Calculated properties

With r²SCAN+rVV10, we obtain for one N atom on free-standing graphene with a divacancy whose 4 rim atoms each carry one H (remark: an electronic state is unsure; a trap on the path costs more to leave; assumes that the spin changes freely) a zero-point energy correction to the permeation barrier from the adsorption site of -0.05 eV.
With PBEsol on r²SCAN geometries, we obtain for Li on Mo's site in amorphous MoN (mean over sites) (remark: not checked against measurements; a learned potential made the glass; other atoms move most in some hops; only 2 sites gave a value; sites were chosen for an easy hop of the host's atom) an activation barrier for a jump into an adjacent vacant Mo site of 0.52 eV.
Calculations on Mn on Ga's site next to Sn on Ga's site in wurtzite GaN (P63mc) (charge 0, spin 5/2, about C1 symmetry, nucleus: N with 2 Ga at 1.92 to 1.93 Å, 1 Sn at 2.00 Å and 1 Mn at 2.09 Å, 2.09 Å from the atom with the most spin) with HSE06 yield a p-orbital spin population in the atom's PAW sphere of 0.016 electrons.
With G0W0@ωB97X-D3(BJ)//ωB97X-D3(BJ), we obtain for gaseous InMe3(PH3) (name: trimethyl(phosphine)indium) (remark: not checked against measurements) a binding energy of the occupied level numbered 2 from the HOMO, degenerate sets counted once of 10.5 eV, a binding energy of the occupied level numbered 3 from the HOMO, degenerate sets counted once of 13.2 eV, a binding energy of the occupied level numbered 4 from the HOMO, degenerate sets counted once of 13.4 eV, a binding energy of the occupied level numbered 5 from the HOMO, degenerate sets counted once of 14.8 eV, a binding energy of the occupied level numbered 6 from the HOMO, degenerate sets counted once of 20.8 eV and a binding energy of the occupied level numbered 7 from the HOMO, degenerate sets counted once of 21.1 eV.
With RPBE//r²SCAN+rVV10, we obtain for the reaction O-Zr(C5H5)(NMe2)2* + H2O → O-Zr(C5H5)(NMe2)(OH)* + HNMe2 (co-reactant's ligand exchange; following O-H* + ZrCp(NMe2)3 → O-Zr(C5H5)(NMe2)2* + HNMe2; the grafted Zr is bonded to two O and one OH of the surface) on hydroxylated m-ZrO₂(001) (7.5 bridging OH nm⁻²) (1.07 nm² surface cell) (remark: r2SCAN+rVV10 missed its lab check on barriers; a higher saddle may lie on the way; the barrier may be largely the molecule's release from another site) an E(TS) − E(adsorbed reactants) of 0.88 eV, an ETS relative to the separated reactants of 0.69 eV and a back-reaction barrier from the surface-bound products of 1.31 eV.
Calculations on the (Hᵢ–Sn(Zn)) defect complex in wurtzite ZnO (P6₃mc, No. 186) (total magnetization (μB): 1 for q = +2, 0 for q = +1) with HSE06 + one-dimensional multiphonon theory (remark: one charge is never the lowest (negative U); the pair isn't bound at some charges; such values missed their lab check badly, and real capture can be far faster) yield a direct nonradiative multiphonon electron capture cross section at T = 300 K, initial charge state +2 of 2.1e-14 cm², a direct nonradiative multiphonon electron capture cross section at T = 150 K, initial charge state +2 of 1.1e-14 cm², a direct nonradiative multiphonon electron capture cross section at T = 450 K, initial charge state +2 of 4.3e-14 cm², an electron capture coefficient Cn at 300 K by direct multiphonon capture, initial charge state +2 of 5e-07 cm³/s, an apparent activation energy for thermally activated electron capture, from σn(T) near 300 K, capture at charge +2 of 0.04 eV and a direct MPE hole capture cross section at 300 K (initial charge +1) of 4.9e-18 cm².
Calculations on diffusion of the pair of substitutional W and a vacancy on Ni sites along the (011) twin boundary in MnP-type NiSi with PBEsol (remark: not checked against measurements) yield a [100] migration barrier of 2.39 eV, a [011̄] migration barrier of 2.39 eV, an excess migration barrier over bulk for the easiest direction of 0.36 eV and a migration barrier in the easiest direction minus the bulk's, plus the segregation energy of -0.16 eV.
Calculations on a freestanding (111) thin film (t = 0.64 nm) of Nb₃Al (Pm3̄n, No. 223) (9 atomic layers, symmetric Al termination) with RPBE on rescaled r²SCAN geometries (remark: this method missed its lab check on elements' work functions) yield a work function of 3.79 eV.
Calculations on a Rh adatom on Nb(110) with transition-state theory on PBEsol with r²SCAN+rVV10's prefactor (remark: the same calculation in r2SCAN+rVV10 missed its lab check on barriers) yield a rate constant k_hop(25 °C) per path, easiest direction of 3300 s⁻¹, a rate constant k_hop(100 °C) per path, easiest direction of 180000 s⁻¹, a rate constant k_hop(250 °C) per path, easiest direction of 1.7e+07 s⁻¹ and a rate constant k_hop(400 °C) per path, easiest direction of 2.1e+08 s⁻¹.
Calculations on the transition state for gas-phase ligand exchange between NiCl₂ and SiH₂Cl₂ to give NiHCl and SiHCl₃ (step 2 of 2 on the triplet surface) with ωB97X-D3(BJ) yield a nickel–chlorine distance for the bond that the reaction cleaves of 2.50 Å, a Mayer bond order of the Ni–Cl bond broken in the reaction of 0.29, a silicon–hydrogen distance for the bond that the reaction cleaves of 2.30 Å, a Mayer bond order of the Si–H bond broken in the reaction of 0.16, a Ni-H internuclear distance for the bond formed in going from reactants to products of 1.54 Å and a MBO(Ni–H) for the bond formed during the reaction of 0.78.
With B3LYP-D4/C-PCM, we obtain for the second transition state in the aqueous cleavage of the Si-H bond of Si(SiH3)3-H (a cluster model of silicon) by F⁻ (1 further explicit water, etchant at 1 mol/L, associative path; at this point: Si-H breaks and H transfer) a distance between the central Si and the leaving H of 2.480 Å and an imaginary frequency magnitude of 1678 cm^-1.
Calculations on the etch step *Cu + *OH + HCl(g) → *Cu-Cl + H2O(g) (HCl turning OH into H2O; once the site has reacted with 1 HCl) on bare Cu2O(111) (1.24 nm² cell) with rev-vdW-DF2//r²SCAN+rVV10 (remark: not checked against measurements; other bonds change too; the surface is metastable, as it has a lower form) yield an initial-state adsorption energy Ead (negative for binding) of -0.41 eV, a reaction energy from separated reactants to separated products of -1.00 eV, an E(separated products) − E(separated reactants) at the best site found of -1.00 eV, a reaction energy ΔEr (free reactants to adsorbed products, desorption excluded) of -1.28 eV and an E_des of the gaseous product of 0.28 eV.